{"formula": "Cd4P2I3", "sg": "Pbca, #61", "xc": "r2SCAN+rVV10", "atomization energy per atom [eV atom⁻¹]": 2.31}
{"formula": "α-pentatantalum trisilicide", "sg": "I4/mcm, #140", "xc": "r2SCAN meta-GGA", "atomization energy per atom [eV atom⁻¹]": 7.39}
{"formula": "rhombohedral LAO", "sg": "R-3c, #167", "xc": "r2SCAN meta-GGA", "atomization energy per atom [eV atom⁻¹]": 6.82}
{"formula": "C15 ZrMo2", "sg": "Fd-3m", "xc": "r2SCAN meta-GGA", "atomization energy per atom [eV atom⁻¹]": 5.78}
{"formula": "BaTiSi3O9", "sg": "P-6c2", "xc": "r2SCAN meta-GGA", "atomization energy per atom [eV atom⁻¹]": 6.51}
{"formula": "calcium iodide", "sg": "P-3m1, #164", "case": "based on the r²SCAN-rVV10 crystal structure", "xc": "AFQMC", "atomization energy per atom [eV atom⁻¹]": 3.42, "experimental value": "cohesive energy = 221.3 kcal/mol, or 3.199 eV per atom"}
{"formula": "Ni2Mo3O8", "sg": "P63mc", "xc": "r2SCAN meta-GGA", "atomization energy per atom [eV atom⁻¹]": 5.57}
{"formula": "chalcopyrite lithium indium telluride", "sg": "I-42d, #122", "xc": "r2SCAN+rVV10", "atomization energy per atom [eV atom⁻¹]": 3.07}
{"formula": "thorium oxytelluride", "sg": "P4/nmm, #129", "xc": "r2SCAN meta-GGA", "remark": "it relaxed far from the starting structure", "atomization energy per atom [eV atom⁻¹]": 6.57}
{"formula": "Tl3TaS4", "sg": "I-43m, #217", "xc": "r2SCAN meta-GGA", "atomization energy per atom [eV atom⁻¹]": 4.05}
{"formula": "zinc-blende GaAs", "sg": "F-43m", "case": "on the r2SCAN structure", "xc": "RPA", "atomization energy per atom [eV atom⁻¹]": 3.21, "experimental value": "cohesive energy = 3.35 eV per atom (Born-Haber cycle)"}
{"formula": "LiNbO3-type lithium tantalate", "xc": "r2SCAN meta-GGA", "atomization energy per atom [eV atom⁻¹]": 6.53}
{"formula": "Au2HfAl", "sg": "Fm-3m", "case": "on the r2SCAN structure", "xc": "RPA", "atomization energy per atom [eV atom⁻¹]": 4.51}
{"formula": "natalyite (NaVSi2O6)", "xc": "r2SCAN meta-GGA", "atomization energy per atom [eV atom⁻¹]": 6.04}
{"formula": "potassium lead chloride", "sg": "P21/c, #14", "xc": "r2SCAN meta-GGA", "remark": "it relaxed far from the starting structure", "atomization energy per atom [eV atom⁻¹]": 3.25}
{"formula": "covellite copper monosulfide", "sg": "P63/mmc, #194", "xc": "r2SCAN meta-GGA", "atomization energy per atom [eV atom⁻¹]": 3.70, "experimental value": "cohesive energy = 670.2 kJ/mol (standard enthalpy of atomisation at 298 K)"}
{"formula": "perovskite potassium magnesium fluoride", "sg": "Pm-3m, #221", "xc": "r2SCAN meta-GGA", "atomization energy per atom [eV atom⁻¹]": 4.61}
{"formula": "Zr5Pb3", "sg": "P63/mcm, #193", "xc": "r2SCAN meta-GGA", "atomization energy per atom [eV atom⁻¹]": 4.99}
{"formula": "KInS2", "sg": "C2/c", "xc": "r2SCAN meta-GGA", "atomization energy per atom [eV atom⁻¹]": 3.45}
{"formula": "NbCo3", "sg": "P63mc, #186", "case": "using the r²SCAN-relaxed structure", "xc": "RPA", "atomization energy per atom [eV atom⁻¹]": 4.98}
{"formula": "Cu3CdTi4O12", "sg": "Im-3, #204", "xc": "r2SCAN+rVV10", "atomization energy per atom [eV atom⁻¹]": 5.77}
{"formula": "monoclinic cesium dihydrogen phosphate", "sg": "P21/m, #11", "xc": "r2SCAN meta-GGA", "atomization energy per atom [eV atom⁻¹]": 4.47}
{"formula": "Tl4PbTe3", "sg": "I4/mcm, #140", "xc": "r2SCAN meta-GGA", "atomization energy per atom [eV atom⁻¹]": 2.65}
{"formula": "orthorhombic I", "sg": "Cmce", "xc": "r2SCAN meta-GGA", "atomization energy per atom [eV atom⁻¹]": 1.26, "experimental value": "cohesive energy = 1.11 eV per atom (orthorhombic)"}